First-principles data

crystal  case  method  remark  isotropic ²⁷Al HFCC [MHz]  ²⁷Al anisotropic hyperfine constant b (A∥ = a + 2b) [MHz]
2H-aluminum nitride  complex of a lithium substitutional on aluminum and a nitrogen vacancy defect, charge 0, spin 1/2, about Cs symmetry, nucleus: Al with 3 N at 1.82 to 1.84 Å, 3.45 Å from the atom with the most spin  r²SCAN on HSE06 geometries  the isotropic part lacks core polarization  16.4  7.83
θ-aluminium oxide  complex of an aluminum vacancy defect and the hydrogen interstitial, charge +1, spin 3/2, on the Al site with 4 O at a mean 1.77 Å, about Cs symmetry, nucleus: Al with 6 O at 1.84 to 1.96 Å, part of the defect, 3.49 Å from the atom with the most spin  DD-PBE0 on HSE06 geometries  the isotropic part lacks core polarization  -22.6  0.48